DFT results

PBEsol on r²SCAN geometries predicts that interstitial H (0.9 Å outside the electrode's outer plane; nearest its centre are H at 0.0 Å, Al at 1.8 Å and Ti at 2.0 Å) in a stack of non-crystalline HfO2 confined between the (001) faces of two Ti3AlC electrodes (remark: atoms' shifts narrowly missed their lab check; one small model of the interface; the stack's own moments are left out) has an initial-state Hf 4f binding-energy shift caused by the defect (one atom 2.9 Å from the defect's centre) of -0.01 eV, an initial-state Al 2p binding-energy shift caused by the defect (one atom 3.1 Å from the defect's centre) of -0.02 eV, an initial-state Ti 2p binding-energy shift caused by the defect (one atom 3.2 Å from the defect's centre) of -0.15 eV, an initial-state O 1s binding-energy shift caused by the defect (one atom 3.2 Å from the defect's centre) of 0.03 eV, an initial-state C 1s binding-energy shift caused by the defect (mean over 2 atoms 3.6 Å from the defect's centre) of 0.01 eV and an initial-state Hf 4f binding-energy shift caused by the defect (one atom 3.6 Å from the defect's centre) of 0.05 eV.
PBEsol on HSE06 geometries predicts that an O vacancy (charge +2; 3.1 Å into the amorphous HfO2 from the interface; nearest its centre are O at 1.4 Å, Hf at 1.9 Å and O at 2.2 Å) in a stack of non-crystalline HfO2 layer over a non-crystalline InGaZn4O7 underlayer (remark: atoms' shifts narrowly missed their lab check; one small model of the interface; includes a wider rearrangement of the stack) has an initial-state Hf 4f binding-energy shift caused by the defect (one atom 2.5 Å from the defect's centre) of -0.17 eV, an initial-state O 1s binding-energy shift caused by the defect (mean over 2 atoms 2.7 Å from the defect's centre) of 0.48 eV, an initial-state O 1s binding-energy shift caused by the defect (one atom 2.8 Å from the defect's centre) of 0.40 eV, an initial-state O 1s binding-energy shift caused by the defect (one atom 3.1 Å from the defect's centre) of 0.10 eV, an initial-state O 1s binding-energy shift caused by the defect (one atom 3.2 Å from the defect's centre) of 0.60 eV and an initial-state O 1s binding-energy shift caused by the defect (one atom 3.3 Å from the defect's centre) of 0.28 eV.
PBEsol on HSE06 geometries gives an O vacancy with added H (charge +3; 2.7 Å into the amorphous HfO2 from the interface; nearest its centre are H at 0.0 Å, O at 1.0 Å and O at 1.5 Å) in a stack of non-crystalline HfO2 layer over a non-crystalline InGaZnO4 underlayer (remark: atoms' shifts narrowly missed their lab check; one small model of the interface; includes a wider rearrangement of the stack; atoms move off their sites; the passivant doesn't stay bonded at the defect) an initial-state Hf 4f binding-energy shift caused by the defect (one atom 2.7 Å from the defect's centre, the lower in value of 2 sorts there) of -0.10 eV, an initial-state Hf 4f binding-energy shift caused by the defect (one atom 2.7 Å from the defect's centre, the higher in value of 2 sorts there) of 0.40 eV, an initial-state O 1s binding-energy shift caused by the defect (one atom 2.9 Å from the defect's centre) of 0.15 eV, an initial-state Hf 4f binding-energy shift caused by the defect (one atom 2.9 Å from the defect's centre) of 0.43 eV, an initial-state Hf 4f binding-energy shift caused by the defect (mean over 2 atoms 3.0 Å from the defect's centre) of 0.19 eV and an initial-state O 1s binding-energy shift caused by the defect (one atom 3.1 Å from the defect's centre) of -0.08 eV.
PBEsol on HSE06 geometries predicts that interstitial O (charge -2; 2.8 Å into the amorphous HfO2 from the interface; nearest its centre are O at 0.0 Å, Hf at 2.0 Å and Hf at 2.3 Å) in a stack of non-crystalline HfO2 layer over a non-crystalline SiO2 underlayer (remark: atoms' shifts narrowly missed their lab check; one small model of the interface; includes a wider rearrangement of the stack; atoms move off their sites) has an initial-state Hf 4f binding-energy shift caused by the defect (one atom 2.6 Å from the defect's centre) of -0.39 eV, an initial-state O 1s binding-energy shift caused by the defect (one atom 2.9 Å from the defect's centre) of -0.28 eV, an initial-state O 1s binding-energy shift caused by the defect (one atom 3.0 Å from the defect's centre) of -0.40 eV, an initial-state O 1s binding-energy shift caused by the defect (one atom 3.1 Å from the defect's centre, the lower in value of 2 sorts there) of -0.45 eV, an initial-state O 1s binding-energy shift caused by the defect (one atom 3.1 Å from the defect's centre, the higher in value of 2 sorts there) of -0.22 eV and an initial-state O 1s binding-energy shift caused by the defect (one atom 3.3 Å from the defect's centre, the 3rd highest in value of 3 sorts there) of -0.80 eV.
PBEsol on HSE06 geometries gives a Si dangling bond (backed by three Si) with added F (charge 0; 0.1 Å into the amorphous HfO2 from the interface; nearest its centre are F at 0.8 Å, Si at 0.8 Å and Si at 2.7 Å) in a stack of HfO2/Si(001) (remark: atoms' shifts narrowly missed their lab check; one small model of the interface) an initial-state Hf 4f binding-energy shift caused by the defect (one atom 4.2 Å from the defect's centre) of -0.03 eV, an initial-state Si 2p binding-energy shift caused by the defect (one atom 4.2 Å from the defect's centre) of 0.01 eV, an initial-state O 1s binding-energy shift caused by the defect (one atom 4.3 Å from the defect's centre) of -0.03 eV and an initial-state Hf 4f binding-energy shift caused by the defect (one atom 4.6 Å from the defect's centre) of -0.03 eV.